## Si, Te–Bi defect pair (TeSi–BiSi), charge 0, spin 1/2, about C3v symmetry, nucleus: Si with 3 Si at 2.33 to 2.34 Å and 1 Te at 2.58 Å, with the most spin, mean of 3 alike
DD-PBE0 on HSE06 geometries results
remark: probably depends on the cell's size
net spin on the atom (in its Voronoi cell): 0.084 electrons

## rutile SnO₂ (P4₂/mnm, no. 136), Co at the Sn position (CoSn), charge 0, spin 1/2, about D2h symmetry, nucleus: Sn with 6 O at 2.06 to 2.07 Å, 5.85 Å from the atom with the most spin, mean of 4 alike
HSE06 results
remark: the isotropic part lacks core polarization
isotropic ¹¹⁹Sn hyperfine coupling a: -2.78 MHz
axial ¹¹⁹Sn hyperfine coupling b (A∥ = a + 2b): -0.09 MHz

## amorphous In-Zn oxide (In:Zn = 1:1), O atom (bonded to 2 In and 2 Zn at 1.98 to 2.39 Å), defect-free, quenched sample 6
r2SCAN with semicore states results
remark: such values missed their lab check; a learned potential made the glass
quadrupole coupling C_Q of ¹⁷O: -1.92 MHz

## non-crystalline In-Ga oxide of metal composition In:Ga = 2:1, O atom (bonded to 3 In; 3.99 Å from the defect) at an O vacancy holding two H (charge +2; as one H on metal and a hydroxyl; the missing O was bonded to 1 In and 2 Ga; nearest metals Ga at 2.0 Å, Ga at 2.1 Å, In at 2.4 Å, In at 3.0 Å and Ga at 3.7 Å)
r²SCAN results
remark: not checked against measurements; a learned potential made the glass; without the cell's charged background, about 0.2 eV higher per unit of positive charge; with the core hole its sign may differ
initial-state O 1s binding-energy shift (relative to its element's mean in the defect-free film): 0.12 eV
initial-state O 1s binding-energy shift (relative to the same atom without the defect): -0.06 eV

## non-crystalline Ga-Zn oxide of metal composition Ga:Zn = 1:5, O atom (neighbours Zn at 1.85 Å (which has 3 O), Zn at 1.94 Å (4 O), Zn at 1.95 Å (4 O)), quenched sample no. 1, free of defects, convolved with a 1 eV broadening function, energies calibrated on the observed peak of ZnO
LAK with a full core hole on r2SCAN geometries results
remark: not checked against measurements; a learned potential made the glass
peak cross-section of the O K-edge absorption (1st of 5 peaks): 1.00 Mb
peak cross-section of the O K-edge absorption (2nd of 5 peaks): 0.56 Mb
peak cross-section of the O K-edge absorption (3rd of 5 peaks): 0.58 Mb
peak cross-section of the O K-edge absorption (4th of 5 peaks): 0.45 Mb
peak cross-section of the O K-edge absorption (5th of 5 peaks): 0.37 Mb

## GaN, Li–B defect pair (LiGa–BGa), spin state with total moment 1 μB for defect charge +1 and 0 μB for defect charge 0, metastable form of the defect at charge 0
r²SCAN results
remark: the same atoms are lower as another defect; the spin is unsure; the carrier changes its orbital on the way; such barriers missed their lab check, and real ones can be far lower
classical capture barrier from the configuration-coordinate curves (electron capture at charge +1): 0.05 eV
Marcus capture barrier (electron capture at charge +1): 0.04 eV
Marcus capture barrier (hole capture at charge 0): 0.00 eV

## TiSi (Pnma), dissolved Cu, rich limits set by the pure elements or spontaneous vacancies, ignoring other compounds
RPBE on r2SCAN geometries results
remark: the same calculation in r2SCAN missed its lab check; this route is in doubt
equilibrium activation energy of diffusion by Si vacancies, from its most stable site (Ti-rich): 3.84 eV
equilibrium activation energy of diffusion by Si vacancies, from its most stable site (Si-rich): 5.32 eV

## InAs(110) at zero adsorbate coverage, etch step *InBr2 + Br2(g) → *InBr2-Br + Br (on 1 As), where Br is shared with In (Br2 splitting its Br-Br bond; once the site has reacted with 2 Br2), surface area of 1.57 nm² per cell
RPBE//r2SCAN+rVV10 results
remark: not checked against measurements
reaction energy (from the separated reactants to the product): -2.05 eV

## Mo substituting for W at the (211) twin boundary in C11b WSi₂, one solute per 0.85 nm² of GB, occupying the most loosely packed W site
r²SCAN results
remark: not checked against measurements
segregation energy from a substitutional site in bulk WSi2 (negative if bound): 0.00 eV

## slab of Al₀.₂₅Ga₀.₇₅N with Si₃N₄-covered polar faces, N atom (bonded to 1 H at 1.03 Å, 2 Si at 1.90 to 1.91 Å and 1 Ga at 2.12 Å; 4.0 Å from the defect's centre; 1.4 Å into the amorphous Si3N4 from the interface at the metal face (0001) of Al0.25Ga0.75N) at a Ga dangling bond (backed by three N) (charge +1; 1.1 Å into the Al0.25Ga0.75N from the interface at the metal face (0001) of Al0.25Ga0.75N) in a stack
r2SCAN ΔSCF on HSE06 geometries results
remark: atoms' shifts narrowly missed their lab check; one small model of the interface
core-level N 1s binding-energy shift (relative to the same atom without the defect): 0.47 eV

## amorphous In-Ga-Zn-O (In:Ga:Zn = 1:3:6), O atom (bonded to 1 Ga and 2 Zn; 2.80 Å from the defect) at interstitial H (charge -1; as H on metal; nearest metals Zn at 1.7 Å, Zn at 1.8 Å, Zn at 1.9 Å, Zn at 2.4 Å and Ga at 3.1 Å)
r²SCAN results
remark: such values missed their lab check; a learned potential made the glass; usually not the lowest form at this charge; includes a lasting rearrangement of the glass
quadrupole coupling C_Q of ¹⁷O: 5.01 MHz
field-gradient asymmetry η: 0.25

## As dangling bond with one As, one Ga and one In back-bond near the Al₂O₃/As-terminated In₀.₅Ga₀.₅As(001) interface, 1.3 Å into the In0.5Ga0.5As from interface 1, the upper As-terminated (001) face of In0.5Ga0.5As against Al2O3, total charge 0, reaction: among the atoms of As-H + HCl, a step that breaks As-H and As-H and forms H-H
HISS results
remark: one path at one site in one model; a lower spin state wasn't relaxed; not checked against measurements
reaction energy (final less initial state): 1.07 eV

## titanium diffusing along a symmetric Σ3 (112)[11̄0] tilt grain boundary in BCC molybdenum
r²SCAN results
remark: this method missed its lab check
activation energy including any defect formation (along [1-10]): 4.14 eV
activation energy including any defect formation (along [11-1]): 4.00 eV
activation energy in the easiest direction minus the bulk's: -0.56 eV
activation energy in the easiest direction minus the bulk's, plus the segregation energy: -0.44 eV

## monoclinic HfO₂ (P2₁/c, no. 14), Te at the O position (TeO), charge +1, spin 1/2, on the O site with 3 Hf at a mean 2.08 Å, about C1 symmetry, nucleus: O with 4 Hf at 2.08 to 2.33 Å, 2.84 Å from the atom with the most spin
r2SCAN on HSE06 geometries results
remark: this charge is never the stable one
quadrupole coupling eQVzz/h of ¹⁷O: -1.23 MHz
net spin on the atom (in its Voronoi cell): 0.016 electrons

## O vacancy with added NH near the interface of SiO2 on Si(001) (model 2), at a depth of 5.2 Å in amorphous SiO₂ from interface 1
HSE06 results
remark: one site in one model; not checked against measurements
binding energy (positive if bound) relative to a free NH radical (charge 0 before and after): 6.77 eV
binding energy (positive if bound) relative to a free NH radical (Fermi level at the VBM of Si): 6.77 eV
binding energy (positive if bound) relative to a free NH radical (Fermi level at mid-gap of Si): 6.77 eV
binding energy (positive if bound) relative to a free NH radical (Fermi level at the CBM of Si): 6.77 eV

## reaction SiCl* → Cl* + Si* on Ru/Si-terminated CsCl-type RuSi(110) precovered with 6.2 P per nm², in-plane cell area 0.97 nm²
harmonic transition-state theory on r2SCAN+rVV10//rev-vdW-DF2 results
remark: the same calculation in rev-vdW-DF2 missed its lab check on clean surfaces' barriers; the surface itself rearranges; the barrier may be too high, as the path starts above the reactants' lowest state
log10 of the backward rate constant in s⁻¹ (300 °C, per site at unit coverages): 12.2

## α-cristobalite SiO2(101) with 4.9 single silanols per nm², reaction O-W(NtBu)2(NMe2)* + H2O → O-W(NtBu)(NHtBu)(NMe2)(OH)* (addition across a double bond; following O-H* + W(NtBu)2(NMe2)2 → O-W(NtBu)2(NMe2)* + HNMe2; the grafted W is bonded to one O of the surface), 1.63 nm² cell
r2SCAN+rVV10 results
change in the cell's outward dipole (with the products adsorbed, from the surface before the step): 0.03 e Å

## zinc-blende SiGe (F-43m), Hg on Si's site, an ordered alloy, charge +1, spin 3/2, about Td symmetry, nucleus: Si with 4 Ge at 2.40 Å, 7.87 Å from the atom with the most spin, mean of 12 alike
DD-PBE0 on HSE06 geometries results
remark: the ground state is unsure; probably depends on the cell's size; sensitive to the k-mesh
net spin on the atom (in its Voronoi cell): 0.017 electrons

## dissociation step *Hf(HBr)(NH₂)Br₃ → *Hf(NH₂)Br₃ + *HBr on the (100) facet of HfN terminated by both Hf and N
RPBE//rev-vdW-DF2 results
remark: freeing the products takes more than this barrier; a reactant or product has no intact minimum; the top lies below the separated reactants or products
activation barrier from the adsorbed reactant: -0.01 eV

## rhombohedral Bi₂Se₃ (R3̄m, no. 166), K at the Bi position (KBi)
DD-RSH-CAM results
remark: a further charge may be stable; this method missed its lab check
highest stable charge: 0.00 e
lowest stable charge: -2 e

## zinc-blende GaAs (F-43m), S on As's site next to a vacancy of Ga, charge -2, atom: Ga with 1 S at 2.37 Å and 3 As at 2.45 to 2.46 Å, 2.4 Å from the defect
PBEsol ΔSCF on r2SCAN geometries results
remark: such values missed their lab check, which had only other elements; one k-point can split like atoms by about 0.3 eV
core-level Ga 2p binding-energy shift (relative to the perfect crystal): -0.13 eV

## polar orthorhombic (Pca21) ZrO2 with La on 6.25% of the cation sites and Nb on 6.25% of the cation sites, (001) film at +2% biaxial strain, one quasi-random Zr28La2Nb2O64 cell, uniform polarization reversal through the tetragonal structure
r2SCAN+rVV10 results
remark: not checked against measurements; the path passes a structure below both polar states; the tetragonal structure is no minimum here, so the path may pass by others
switching barrier: 15.5 meV per formula unit

## single Ti adatom on the Au(111) surface
RPBE results
remark: the same calculation in r2SCAN+rVV10 missed its lab check on metal adatoms; the adatom is metastable, as it's lower once it enters or rearranges the surface
adsorption energy from the free atom (negative if bound): -3.299 eV

## 4H-SiC, Si–O defect pair (SiC–OC), 4H polytype, charge +1, spin 1/2, on the hexagonal site of C and the quasi-cubic site of C, about Cs symmetry, nucleus: Si with 4 C at 1.88 to 1.89 Å, 2.94 Å from the atom with the most spin
DD-PBE0 on HSE06 geometries results
remark: this charge is never the stable one
net spin on the atom (in its Voronoi cell): 0.027 electrons